Computed values

[r²SCAN+D4] Bi2Se3 [Fd-3m, #227]: magnetic moment = 0.0 μB/atom
[r²SCAN] Au5Ge3F [P1, #1]: ρ_calc = 11.66 g/cm^3, energy relative to the most stable decomposition products = 60 meV atom⁻¹, cohesive energy per atom = 3.60 eV per atom, D(EF) = 0.18 per eV per atom
[r²SCAN+rVV10] Cu2NiWS5 [C2]: ρ_calc = 4.81 g/cm^3, energy relative to the most stable decomposition products = 153 meV atom⁻¹, cohesive energy per atom = 4.51 eV per atom
[HSE06] FeVO3 [C2/m, #12]: calculated VBM–CBM gap = 0.9 eV
[r²SCAN] AlTiTaN4 [C2/m, #12]: magnetic moment = 0.0 μB/atom
[r²SCAN+rVV10] TiRu2P3 [Pnma, #62], no spin: ρ_calc = 6.64 g/cm^3, cohesive energy per atom = 5.66 eV per atom, D(EF) = 0.296 per eV per atom
[r²SCAN+rVV10] VRh3Bi12 [R-3, #148]: enthalpy of formation = -0.1 eV per atom
[r²SCAN] Cu4Ti3O8 [R-3m, #166], (10-11) face (remark: may be polar): surface energy per unit area = 0.9 J m-2
[r²SCAN] Be3As4Se [P-4m2, #115]: enthalpy of formation = -0.4 eV per atom
[r²SCAN+U] CoMn2O5 [P2_1, #4]: enthalpy of formation = -1.7 eV per atom
[r²SCAN] CuZr2MoN4 [P2_1/m, #11]: magnetic moment = 0.0 μB/atom
[r²SCAN+U] BaPbCr2O5 [P4/mmm, #123]: enthalpy of formation = -2.1 eV per atom